Computed values

Ca2SnTe3 [Immm] was studied in MACE-MPA-0 (machine-learned potential), where its shear modulus (Hill average) equals 22.74 GPa, its Young's modulus (Hill average) equals 56.71 GPa, its Poisson's ratio (Hill average) equals 0.247, its longitudinal speed of sound in a polycrystal equals 3.733 km/s, its transverse speed of sound in a polycrystal equals 2.165 km/s and its elastic Debye temperature equals 222.6 K.
Within rVV10, Cu2SnBr6 [R-3] is found to have a shear modulus (Hill average) of 8.93 GPa, a Young's modulus (Hill average) of 23.40 GPa, an elastic constant C11 of 46.01 GPa, an elastic constant C12 of 19.29 GPa, an elastic constant C13 of 9.37 GPa and an elastic constant C33 of 27.21 GPa.
Ti6CoCu5 [C2/m] was studied in MACE-MPA-0 (machine-learned potential) (remark: doubtful: it relaxed to a cell whose proportions differ from the given one's by over 8%), where its shear modulus (Hill average) equals 25.98 GPa, its Young's modulus (Hill average) equals 72.58 GPa, its Poisson's ratio (Hill average) equals 0.397, its longitudinal speed of sound in a polycrystal equals 4.850 km/s, its transverse speed of sound in a polycrystal equals 2.005 km/s and its elastic Debye temperature equals 278.8 K.
zinc-blende barium sulphide was studied in DFT-PBEsol, where its shear modulus (Hill average) equals 3.67 GPa, its Young's modulus (Hill average) equals 10.57 GPa, its elastic constant C11 equals 31.85 GPa, its elastic constant C12 equals 29.21 GPa, its elastic constant C44 equals 7.05 GPa and its Poisson's ratio (Hill average) equals 0.441.
TiNiCo6 [Fm-3m] was studied in EAM (force field), where its shear modulus (Hill average) equals 59.80 GPa, its Young's modulus (Hill average) equals 159.7 GPa, its highest zone-centre vibration of the computed cell equals 373.9 cm⁻¹, its energy of mixing from TiCo3 and NiCo3 in the Pm-3m structure equals 5.470 meV/atom, its Poisson's ratio (Hill average) equals 0.336 and its longitudinal speed of sound in a polycrystal equals 5.484 km/s.
Within hybrid DFT (HSE06), Ga4Si2SeS [I-4] is found to have a shear modulus (Hill average) of 38.98 GPa, a Young's modulus (Hill average) of 97.89 GPa, an energy of mixing from Ga2SiS and Ga2SiSe in the I-42d structure of 3.029 meV/atom, a Poisson's ratio (Hill average) of 0.256, a longitudinal speed of sound in a polycrystal of 5.367 km/s and a transverse speed of sound in a polycrystal of 3.075 km/s.
Within SevenNet-l3i5 (machine-learned potential), Ti6Al2C [Fm-3m] is found to have a shear modulus (Hill average) of 31.23 GPa, a Young's modulus (Hill average) of 86.19 GPa, an elastic constant C11 of 145.2 GPa, an elastic constant C12 of 106.7 GPa, an elastic constant C44 of 43.21 GPa and a highest zone-centre vibration of the computed cell of 548.8 cm⁻¹.
Within rVV10, Bi8Te3 [R-3m] is found to have a shear modulus (Hill average) of 18.22 GPa, a Young's modulus (Hill average) of 46.48 GPa, an elastic constant C11 of 66.11 GPa, an elastic constant C12 of 24.32 GPa and an elastic constant C13 of 24.17 GPa.